When Sc2NbSi2 [No. 127] is calculated with HSE06, the N(E) within ~0.2 eV of EF is 0.523 states/eV per atom.

When BaSr2Ga3 [No. 2] is calculated with r²SCAN+SOC, the mixing energy relative to BaGa and SrGa in the R-3m structure is 2.675 meV/atom.

We ran GW (G0W0 from HSE06) on Cs2MgSnTe4 [I-42m] and found that its calculated Eg is 2.63 eV.

We ran HISS on Ag2ZnCl4 [No. 82] and found that its calculated Eg is 4.40 eV.

We ran WC on CoPd7 [No. 139] and found that its magnetization M is 0.53 Bohr magnetons per atom.

We ran PBEsol on Rb2H2Te [No. 15] and found that its volume per atom is 29.8 A^3/atom.

When magnesium silicon phosphide [No. 33] is calculated with PET-MAD-S 1.6 (machine-learned potential), the lowest zone-center optical phonon frequency (negative if imaginary) is 98.83 1/cm.

When K2MgGeSe4 [I-42m] is calculated with r2SCAN, the calculated smallest valence-to-conduction band gap at the same k-point is 2.396 eV.

We ran WC on CsMgBeCl5 [No. 1] and found that its calculated Eg is 5.16 eV.

When NbTiSi [No. 189] is calculated with BLYP, the calculated Eg is 0.00 eV.

When TiCu2Al [Fm-3m] (+2% biaxial strain in the (110) plane, other dimensions held) is calculated with PBEsol, the lowest zone-center optical phonon frequency (negative if imaginary) is 123.4 1/cm.

When Ca2AuBi [No. 225] ((001) biaxial strain, ε = -0.75%) is calculated with PET-OMat-S (machine-learned potential) (remark: without LO-TO splitting), the top zone-centre optical mode is 168 1/cm.

We ran r2SCAN on MgBe2As2 [P-3m1] (remark: without LO-TO splitting) and found that its top zone-centre optical mode is 488 1/cm.

We ran PBEsol on In2GaBSb3P [No. 25] and found that its volume per atom is 26.1 A^3/atom.

We ran MS-PBEl on ordered Mg1.5Zn0.5Au [No. 65] and found that its N(E) within ~0.2 eV of EF is 0.278 states/eV per atom.

When ordered KLiSe0.5Te0.5 [No. 99] is calculated with PET-OMat-S (machine-learned potential), the lowest zone-center optical phonon frequency (negative if imaginary) is 77.40 1/cm.

When Cs2MgPbTe4 [No. 121] is calculated with PET-OMAD-S (machine-learned potential), the volume per atom is 38.2 A^3/atom.

We ran SevenNet-0 (machine-learned potential) on CsNO3 [R3m] and found that its single-crystal elastic constant C44 is 7.08 GPa, its νH is 0.328, its aggregate compressional wave velocity VP is 2.873 km s⁻¹, its polycrystalline shear wave velocity is 1.454 km s⁻¹ and its elastic Debye temperature θD is 172.2 K.

When ZrIrBi [No. 216] is calculated with r2SCAN (remark: without LO-TO splitting), the top zone-centre optical mode is 182 1/cm.

We ran PET-OMat-S (machine-learned potential) on ordered Sn0.625Si0.375 [No. 215] and found that its volume per atom is 30.0 A^3/atom.

When GaAl2P3 [No. 71] is calculated with WC (remark: doubtful: it includes the strain energy of another functional's geometry), the formation energy per atom is -0.27 eV/atom.

When GaB3As2BiSb [No. 8] is calculated with PET-OMat-S (machine-learned potential), the formation energy per atom is 0.47 eV/atom.

When CdPbGe2P4 [No. 82] is calculated with HSE06, the calculated Eg is 0.00 eV.

We ran r2SCAN on TaZnGaSi [I-4m2] and found that its ρ is 9.618 g/cm³, its average distance from each atom to its closest neighbor is 2.598 angstrom, its a is 3.674 angstrom, its lattice constant c is 8.806 angstrom and its average nearest-neighbor distance at the 12-coordinate Si site is 2.777 angstrom.